Simulation summary

Compound	System	Theory	Remark	Result
InGaZnO4 in the amorphous state	Ga atom (bonded to 4 O; 3.30 Å from the defect) at an O vacancy (charge +2; the missing O was bonded to 3 In and 1 Ga; nearest metals In at 2.1 Å, Ga at 2.3 Å, In at 2.5 Å, In at 3.0 Å and Ga at 3.3 Å)	DFT (r2SCAN)	not checked against measurements; a learned potential made the glass; includes a lasting rearrangement of the glass; without the cell's charged background, about 0.2 eV higher per unit of positive charge; with the core hole its sign may differ	initial-state Ga 1s binding-energy shift (relative to its element's mean in the defect-free film) -0.05 eV; initial-state Ga 1s binding-energy shift (relative to the same atom without the defect) 0.12 eV
c-elemental silicon	nearest-neighbor N_Si–Pt_Si pair, charge +1, C3v symmetry, atom: the defect's N, with 3 Si and 1 Pt as neighbours	DFT (r2SCAN)	-	on-site force constant (stiffest axis, with all other atoms held) 13.9 eV/Å²; on-site force constant (middle axis, with all other atoms held) 13.8 eV/Å²; on-site force constant (softest axis, with all other atoms held) 6.44 eV/Å²